Simulation summary

When BaFeRhO6 (No. 149) is calculated with r2SCAN+U, the √⟨u²⟩ per Cartesian component for Ba at 0 K is 0.039 angstrom, the √⟨u²⟩ per Cartesian component for Fe at 0 K is 0.038 angstrom, the √⟨u²⟩ per Cartesian component for Rh at 0 K is 0.033 angstrom and the √⟨u²⟩ per Cartesian component for O at 0 K is 0.059 angstrom.
When CoN (F-43m) is calculated with r2SCAN, the √⟨u²⟩ per Cartesian component for Co at 0 K is 0.042 angstrom and the √⟨u²⟩ per Cartesian component for N at 0 K is 0.055 angstrom.
When MgPtTaO6 (No. 102) is calculated with r2SCAN, the √⟨u²⟩ per Cartesian component for Mg at 0 K is 0.049 angstrom, the √⟨u²⟩ per Cartesian component for Pt at 0 K is 0.024 angstrom, the √⟨u²⟩ per Cartesian component for Ta at 0 K is 0.030 angstrom and the √⟨u²⟩ per Cartesian component for O at 0 K is 0.054 angstrom.
When Ag2CuInS4 (No. 82) is calculated with r2SCAN, the √⟨u²⟩ per Cartesian component for Ag at 0 K is 0.051 angstrom, the √⟨u²⟩ per Cartesian component for Cu at 0 K is 0.051 angstrom, the √⟨u²⟩ per Cartesian component for In at 0 K is 0.045 angstrom and the √⟨u²⟩ per Cartesian component for S at 0 K is 0.055 angstrom.